Computed values

Formula & Symmetry & System & Method & Remark & Result \\
\hline
Cu1 Gd2 O4 & I4/mmm & (100) surface plane, 3.9 Å film & HSEsol & - & highest spin magnetic moment among all atomic sites 6.799 μB \\
Ta5 Ti2 & I4/mmm & - & EAM (force field) & - & lowest zone-center optical phonon frequency (negative if imaginary) 62.31 cm-1 \\
Mo2 N3 Ti2 & I4/mmm & (100) surface plane, 6.3 Å film & vdW-DF3-opt1 & - & calculated E$_{g}$ 0.00 eV \\
In4 Sn1 & P4/nbm & (001) surface plane, 13.1 Å film & PET-OMAD-S (machine-learned potential) & - & surface energy σ 0.48 J/m2 \\
Mo1 Nb1 & Fd$\bar{3}$m & (111) surface plane, 11.1 Å film & r2SCAN meta-GGA & doubtful & density of electronic states g(E) within roughly 0.2 eV on either side of the Fermi level 0.784 states/eV per atom \\
Co1 Ir2 & C2/m & (001) surface plane, 12.0 Å film & r2SCAN meta-GGA & - & net spin moment 0.79 μB/atom \\
SnTeS4 & Pmn21 & sheet, 3 layers & r2SCAN+D3(BJ) & - & cleavage energy E$_{cl}$ 0.31 J/m2 \\
ScPd4As2 & P42/mnm & Pb substituting for As, 1 in 8 & r2SCAN meta-GGA & - & lattice parameter a 7.682 Å; cell length c 4.047 Å; mean dopant-site bond length (CN = 6) 2.717 Å; relative change in mean atomic volume 2.454 % \\
Al5 In3 & Amm2 & - & DFT (PBEsol) & - & density of electronic states g(E) within roughly 0.4 eV on either side of the Fermi level 0.435 states/eV per atom \\
Ca1 Cr1 La2 O6 & R$\bar{3}$ & Cl-on-O substitution, 1 in 18 & r2SCAN meta-GGA & - & spin polarization near the Fermi level 100 %; net spin magnetic moment per cell 7 μB; highest spin magnetic moment among all atomic sites 2.220 μB \\
Ge2 Ni2 Sm1 & I4/mmm & (100) surface plane, 8.1 Å film & DFT (PBEsol) & - & net spin moment 1.15 μB/atom \\
Cu3 In2 Pd4 & C2/m & (010) surface plane, 8.1 Å film & r2SCAN meta-GGA & - & workfunction 4.52 eV \\